Calculated properties

## aqueous-phase conversion of [Ru(H₂O)₆]³⁺ to [Ru(C₆H₅O₃)(H₂O)₄]²⁺ by uptake of C₆H₅O₃⁻ and loss of 2 H₂O, ligand, in any protonation state: maltolate
r2SCAN-D4/SMD//B3LYP-D4 with 12 explicit outer waters results
remark: the same calculation in ωB97M-V/SMD missed its lab check; the method's mean absolute error on like measurements is 1.9 log units
log10 of the stability constant at 25 °C: 14.4

## Cl⁻ binding to [FeCl(H₂O)₅]⁺ in water (giving [FeCl₂(H₂O)₄] + H₂O)
ωB97M-V/SMD//B3LYP-D4 with 12 explicit outer waters results
remark: this method missed its lab check; the method's mean absolute error on like measurements is 1.8 log units
log10 of the stability constant at 25 °C: 0.5
standard Gibbs free energy of reaction at 25 °C: -2.6 kJ/mol

## ligand substitution in water (C₄H₄O₆²⁻ + [Co(H₂O)₆]³⁺ ⇌ [Co(C₄H₄O₆)(H₂O)₄]⁺ + 2 H₂O), ligand, in any protonation state: L-tartrate
PBE0-D3(BJ)/SMD//B3LYP-D4 with 12 explicit outer waters results
remark: the same calculation in ωB97M-V/SMD missed its lab check; the method's mean absolute error on like measurements is 2.2 log units
log10 of the stability constant at 25 °C: 13.7

## [Ce(C₂H₄NO₂)(H₂O)₇]²⁺ + C₂H₄NO₂⁻ = [Ce(C₂H₄NO₂)₂(H₂O)₅]⁺ + 2 H₂O (aqueous), ligand, in any protonation state: glycinate
ωB97M-V/SMD//B3LYP-D4 with 12 explicit outer waters results
remark: this method missed its lab check; the method's mean absolute error on like measurements is 1.8 log units
log10 of the stability constant at 25 °C: 2.3
standard Gibbs free energy of reaction at 25 °C: -13.1 kJ/mol

## reaction [Zn(C₂H₃N₃)(H₂O)₅]²⁺ + C₂H₃N₃ ⇌ [Zn(C₂H₃N₃)₂(H₂O)₄]²⁺ + H₂O in aqueous solution, ligand, in any protonation state: 1,2,4-triazole
PBE0-D3(BJ)/SMD//B3LYP-D4 with 12 explicit outer waters results
remark: the same calculation in ωB97M-V/SMD missed its lab check; the method's mean absolute error on like measurements is 2.2 log units
log10 of the stability constant at 25 °C: 0.8

## I⁻ binding to [Au(H₂O)₂]⁺ in water (giving [AuI(H₂O)] + H₂O)
PBE0-D3(BJ)/SMD//B3LYP-D4 with no outer waters results
remark: the same calculation in ωB97M-V/SMD missed its lab check; the method's mean absolute error on like measurements is 8.8 log units
log10 of the stability constant at 25 °C: 20.7

## complexation equilibrium [Pt(H₂O)₄]²⁺ + C₂H₂N₃⁻ ⇌ [Pt(C₂H₃N₃)(OH)(H₂O)₂]⁺ + H₂O in water, ligand, in any protonation state: 1,2,4-triazole
ωB97M-V/SMD//B3LYP-D4 with 12 explicit outer waters plus a DLPNO-CCSD(T) correction found without them results
remark: the same calculation in ωB97M-V/SMD missed its lab check; the method's mean absolute error on like measurements is 2.3 log units
log10 of the stability constant at 25 °C: 19.1

## reaction of [Ni(H₂O)₆]²⁺ with C₂H₈N₂ in water to give [Ni(C₂H₈N₂)(H₂O)₄]²⁺ and 2 H₂O, ligand, in any protonation state: ethylenediamine
r2SCAN-D4/SMD//B3LYP-D4 with 12 explicit outer waters results
remark: the same calculation in ωB97M-V/SMD missed its lab check; the method's mean absolute error on like measurements is 1.9 log units; a structure keeps a stray imaginary mode
log10 of the stability constant at 25 °C: 11.8